Calculated properties

Crystal; Symmetry; Case; Method; Remark; Result
cristobalite-like GeSe2; I-42d; Ni_Ge defect; r²SCAN+rVV10 with HSE06 band edges; "such peaks were too low in GaN; this method missed its lab check on levels"; PL band maximum ħω_max for radiative capture of a VBM hole in charge state -2 1.27 eV
alpha-quartz GeO2; P3121; F_i defect; HSE06; "a lower state may be missing; this method missed its lab check on levels"; peak emission energy Eem for electron capture at charge 0 (if radiative) 1.29 eV
ferroelectric LiNbO3; R3c; Rh_Nb defect; r²SCAN with HSE06 band edges; such peaks were too low in GaN; PL band maximum ħω_max for radiative capture of a VBM hole in charge state -2 1.94 eV
Ga1 P1; -; Ir_Ga defect; r²SCAN with HSE06 band edges; such peaks were too low in GaN; PL band maximum ħω_max for radiative capture of a VBM hole in charge state -1 1.21 eV
stibnite (Sb2S3); -; In_Sb defect, on the 4c site with 5 S neighbours at a mean 2.70 Å; r²SCAN+rVV10 with HSE06 band edges; such peaks were too low in GaN; PL band maximum ħω_max for radiative capture of a VBM hole in charge state -2 0.96 eV
orthorhombic Mg1 O2 Zn1; Pmc21; Si_O defect, an ordered alloy, on the 2a site with 2 Mg + 2 Zn neighbours at a mean 1.98 Å; r²SCAN with HSE06 band edges; "an unsure finite-size correction; a charge may not be stable; such peaks were too low in GaN"; PL band maximum ħω_max for radiative capture of a VBM hole in charge state +3 1.43 eV
YAG (Y3Al5O12); Ia-3d; Ag_Al defect, on the 16a site with 6 O neighbours at a mean 1.92 Å; r²SCAN with HSE06 band edges; such peaks were too low in GaN; peak emission energy Eem for electron capture at charge 0 (if radiative) 2.21 eV
cubic Cd1 Mg3 Te4; P-43m; Na_Mg defect, an ordered alloy; r²SCAN+rVV10 with HSE06 band edges + a polaron self-interaction correction; "not converged with the cell's size; such peaks were too low in GaN; this method missed its lab check on levels"; peak emission energy Eem for electron capture at charge 0 (if radiative) 1.70 eV
cubic Sc2O3; Ia-3; Ce on Sc's site, on the 8a site with 6 O neighbours at a mean 2.12 Å; r²SCAN with HSE06 band edges; "such peaks were too low in GaN; not checked against measurements"; PL band maximum ħω_max for radiative capture of a VBM hole in charge state 0 2.66 eV
monoclinic Al7 B1 N8; Cm; Pd_B defect, an ordered alloy; r²SCAN with HSE06 band edges; such peaks were too low in GaN; peak emission energy Eem for electron capture at charge 0 (if radiative) 2.35 eV
ferroelectric SrBi2Ta2O9; -; F_i defect; r²SCAN with HSE06 band edges; "a lower state may be missing; such peaks were too low in GaN"; peak emission energy Eem for electron capture at charge 0 (if radiative) 0.92 eV